Calculated properties

Task: estimate the optB88-vdW//rev-vdW-DF2 result for CH2CN adsorbed on the Hf/N termination of HfN(100) (remark: the same calculation in rev-vdW-DF2 missed its lab check).
Answer: formation energy w.r.t. CH4(g) + NH3(g) + H2(g) 1.43 eV

Task: estimate the HSE06 result for interstitial C near the interface of SiO2 on 4H-SiC(1-100) (0.9 Å into the 4H-SiC from interface 1, bonded to 3 C at charge +2, bonded to 3 C + 1 Si at charge -2, Fermi level at the VBM of 4H-SiC, against graphite) (remark: one site in one model; includes a wider rearrangement of the stack; not checked against measurements).
Answer: formation energy, charge state +2 1.28 eV

Task: estimate the r²SCAN result for a Ge vacancy defect near the (001) Ge/Al2O3 interface (7.6 Å into the Ge from interface 1, the upper (001) face of Ge against Al2O3, at a site bonded to 4 Ge, Fermi level at the VBM of Ge, against Ge) (remark: one site in one model; includes a wider rearrangement of the stack; a nearby site is lower; a lower state of another sort isn't counted; not checked against measurements).
Answer: formation energy, charge state -4 3.54 eV

Task: estimate the HSE06 result for interstitial H near the interfaces of the Hf0.5Zr0.5O2/SiO2/Si(001) structure (2.1 Å into the amorphous SiO2 from interface 2, the first interface of SiO2 with Hf0.5Zr0.5O2, bonded to 1 O at charge +1, bonded to 1 Hf at charge -1, Fermi level at the VBM of Si, against H2 molecules) (remark: one site in one model; not converged with the cell's size; not checked against measurements).
Answer: formation energy, charge state +1 0.10 eV

Q: What does optB88-vdW//rev-vdW-DF2 give for CH2CH(O)CCH on Rh(100) (remark: the same calculation in rev-vdW-DF2 missed its lab check)?
A: The formation energy w.r.t. CH4(g) + H2O(g) + H2(g) is 3.96 eV.

Task: estimate the optB88-vdW//rev-vdW-DF2 result for OH adsorbed on (110)-oriented, Al/Rh-terminated RhAl after prior adsorption of 8.9 O atoms per nm² (1.01 nm² cell) (remark: the same calculation in rev-vdW-DF2 missed its lab check on clean surfaces; the surface itself rearranges; may include a further rebuilding of the surface).
Answer: formation energy (reference species: H2O(g), H2(g)) -1.09 eV and coverage-induced change in adsorption energy from the clean surface (positive if weaker) -0.33 eV

Task: estimate the HISS result for an Al vacancy near the interface of SiO2 on the polar faces of Al0.25Ga0.75N (5.8 Å into the Al0.25Ga0.75N from interface 1, the metal face, (0001), of Al0.25Ga0.75N against SiO2, at a site bonded to 4 N, Fermi level at the VBM of Al0.25Ga0.75N, against fcc Al) (remark: one site in one model; a hybrid's energy for a metal is a doubtful reference; not checked against measurements).
Answer: formation energy, charge state 0 9.94 eV and formation energy, charge state -1 11.86 eV

Q: What does optB88-vdW//rev-vdW-DF2 give for incoming H atom adsorbed on Ir(111) with 3.9 N per nm² already on the surface (1.03 nm² cell) (remark: the same calculation in rev-vdW-DF2 missed its lab check on clean surfaces)?
A: The formation energy E_f with respect to gaseous H2 is -0.41 eV and the coverage-induced change in adsorption energy from the clean surface (positive if weaker) is 0.07 eV.

Q: What does optB88-vdW//rev-vdW-DF2 give for AlH(N(CH3)2) on the Al-terminated Ni2Al3(10-11) surface (remark: the same calculation in rev-vdW-DF2 missed its lab check)?
A: The energy of formation from Al(s), CH4(g), NH3(g) and H2(g) is 0.05 eV.

Q: What does HSE06 (relaxed in HSE06) give for oxygen interstitial in a-InGaZnO4 (at a site where it rests at charge 0 as a peroxide ion, with O bonded to Ga at 1.85 Å, In at 2.28 Å, In at 2.29 Å, and O bonded to Zn at 1.96 Å, In at 2.22 Å, Fermi level at the conduction band minimum, against ½O2) (remark: a learned potential made the glass; not checked against measurements, and a related check on crystals missed; one site in one model; a lower form exists)?
A: The formation energy of the defect in the -2 charge state is -0.81 eV.

Q: What does HISS give for a Si vacancy defect near the (001) Si/HfO2 interface (4.6 Å into the Si from interface 2, the lower (001) face of Si against HfO2, at a site bonded to 4 Si, Fermi level at the VBM of Si, against Si) (remark: one site in one model; a nearby site is lower; a lower state of another sort isn't counted; the defect moves or rebonds away from this site; not converged with the cell's size; not checked against measurements)?
A: The formation energy, charge state -1 is 5.05 eV.

Q: What does optB88-vdW//rev-vdW-DF2 give for CCCHCC adsorbed on Al/Co-terminated CoAl(110) precovered with 5.5 AlCl per nm² (0.91 nm² cell) (remark: the same calculation in rev-vdW-DF2 missed its lab check on clean surfaces)?
A: The formation energy (reference species: CH4(g), H2(g)) is 7.97 eV and the coverage-induced change in adsorption energy from the clean surface (positive if weaker) is 0.93 eV.